r2SCAN+rVV10 run on La2SnTe (24-1) surface (space group C2/c) finished: surface energy = 0.68 J/m2
r2SCAN run on ZrO2 (space group Pca21), (100) surface (remark: perhaps lowered by a distortion) finished: surface energy = 1.45 J/m2 [measured: ZrO2 (amorphous): mean surface energy = 0.7 J/m² (surface enthalpy, derived from experimental data)]
r2SCAN run on Ba3TlN (space group C2/m), (110) surface finished: surface energy = 0.34 J/m2
r2SCAN run on ZnIn4P4S (10-11) surface (space group R3m) finished: surface energy = 0.89 J/m2
r2SCAN+rVV10 run on ZrCu4Ag (space group F-43m), (331) surface finished: surface energy = 2.20 J/m2
r2SCAN run on ordered Hf0.5Zr0.5Ru (331) surface (space group Fm-3m) finished: surface energy = 2.57 J/m2
r2SCAN+rVV10 run on PbSn3 (110) surface (space group P-4m2) finished: surface energy = 0.65 J/m2
r2SCAN+U run on MnGeO3 (130) surface (space group C2/c) finished: surface energy = 0.85 J/m2
r2SCAN run on NiIr7 (110) surface (space group Fm-3m) finished: surface energy = 2.88 J/m2
r2SCAN run on MnCo5Al6 (132) surface (space group Cmmm) finished: surface energy = 2.09 J/m2
r2SCAN+U run on BaMn(AsO4)2 (space group C2/m), (101) surface finished: surface energy = 0.73 J/m2
r2SCAN run on MnCu4In (space group P63mc), (11-21) surface finished: surface energy = 1.54 J/m2